Computed values

Within PBEsol, La2Pd2In (P4/mbm, tetragonal) is found to have a resistivity at 300 K of 53 μΩ cm.
A (111) slab of Hf6Co16Si7 (Fm-3m, cubic) was studied in r2SCAN, where its surface energy equals 2.5 J/m².
Within r2SCAN, a (011) slab of Mg2GeSiN4 (Pc, monoclinic) (remark: may be polar) is found to have a surface energy of 2.2 J/m².
Ba2IrAu (P-3m1, trigonal) was studied in r2SCAN, from the Fermi surface, where its mean plasma frequency equals 2.27 eV.
Within Boltzmann equation in PET-OMat, on a structure that the potential relaxed and DFT didn't, lithium nickel vanadate (LiNiVO4) (P4122, tetragonal) (temperature: 300) is found to have a mean width of the phonons, as a share of their frequency, at 300 K by the Boltzmann equation in a learned potential of 3.45 %, a share of the lattice thermal conductivity that is tunnelling between modes at 300 K by the Boltzmann equation in a learned potential of 14.34 %, a share of the heat-carrying phonons' scattering that is by four-phonon collisions at 300 K by the Boltzmann equation in a learned potential of 5.3 % and a free path beyond which half of the heat is carried at 300 K by the Boltzmann equation in a learned potential of 19.6 nm.
Co2In3 (C2/m, monoclinic) was studied in G0W0 from r2SCAN, where its lifetime of electrons at 2 eV by G0W0 equals 4.4 fs, its inelastic mean free path of electrons at 2 eV by G0W0 equals 3.1 nm, its inelastic mean free path of electrons at 5 eV by G0W0 equals 2.61 nm, its lifetime of holes at 2 eV by G0W0 equals 3.0 fs and its inelastic mean free path of holes at 2 eV by G0W0 equals 0.4 nm.
CsCl-type VFe was studied in r2SCAN, where its density equals 7.02 g/cm³, its energy above competing phases equals 54 meV/atom, its cohesive energy equals 4.71 eV/atom and its states at Fermi level equals 0.80 per eV per atom.
SrZnAsF (P4/nmm) was studied in HSE06, where its calculated least direct gap equals 1.50 eV, its density equals 5.28 g/cm³ and its energy above competing phases equals -4 meV/atom.